Calculated properties

| crystal | symmetry | method | remark | result |
|---|---|---|---|---|
| trigonal BaGe2 | P-3m1, trigonal | DFT (r2SCAN) | - | Ge quadrupolar coupling constant C_Q (absolute value) 34.3 MHz; position of the highest-frequency peak in the germanium NQR spectrum 5.72 MHz |
| monoclinic Pt4Zn2Zr3 | C2/m, monoclinic | DFT (r2SCAN) | - | average volume of zirconium atoms by Bader partitioning 13.1 Å^3; average volume of platinum atoms by Bader partitioning 22.8 Å^3; average volume of zinc atoms by Bader partitioning 14.1 Å^3 |
| monoclinic CrGeS3 | P21/m, monoclinic | r2SCAN+rVV10 | - | distance to the convex hull 46 meV/atom; E_coh per atom 4.07 eV per atom; volumetric mass density 3.91 g/cm^3 |
| tetragonal NiRhSi | P4/nmm, tetragonal | DFT (r2SCAN) | - | formation energy -0.69 eV per atom |
| orthorhombic O2Zr | Pnma, orthorhombic | DFT (r2SCAN) | - | m_h* (∥ c) 2.0 m_e; hole effective mass along [010] 2.0 m_e; m_h* along a 14 m_e |
| tetragonal FrGa9Rb2 | I-4m2, tetragonal | DFT (r2SCAN) | - | electron density-of-states effective mass 1.1 m_e; electron effective density of states (Nc) at 300 K 3e+19 cm⁻³; ΔE to next CB 0.51 eV; hole effective mass 0.25 m_e; hole density-of-states effective mass 2.3 m_e; effective density of states in the valence band at 300 K 8.9e+19 cm⁻³ |
| Ba2InTiS5 | Cmc21 | r2SCAN+rVV10 | - | formation energy -1.78 eV per atom |
| orthorhombic NbPtRh | Cmcm, orthorhombic | DFT (r2SCAN) | - | average volume of niobium atoms by Bader partitioning 12.4 Å^3; average volume of rhodium atoms by Bader partitioning 15.4 Å^3; average volume of platinum atoms by Bader partitioning 18.7 Å^3 |
| monoclinic Na4P4SiSr2 | Cc, monoclinic | r2SCAN + spin-orbit coupling | - | VB spin splitting 14 meV; CB spin splitting 0.00 meV |
| Fe2Ni5 | C2/c | DFT (r2SCAN) | - | d ln μ/d ln V of the magnetic moment μ 0.62; inverse volume compressibility 197 GPa |
| orthorhombic AgNi2Y2 | Cmmm, orthorhombic | DFT (r2SCAN) | metallic, and in good metals electrons carry most of the heat | Pugh ratio (K/G) 3.25; longitudinal elastic wave velocity (v_l) 4.13 km/s; shear wave velocity 1.93 km/s; average speed of sound 2.17 km/s; Debye characteristic temperature 240 K; glass limit of κ_lat 0.61 W/(m·K) |
| cubic AgBi5S8 | F-43m, cubic | r2SCAN+rVV10 | - | bulk elastic modulus 58 GPa |